Computed values

Formula	Symmetry	Theory	ΔE_mix vs. Cm B3AlP2As2 and Cm B3InP2As2 [meV atom⁻¹]
B6AlInP4As4	P1	DFT-PBEsol	6.689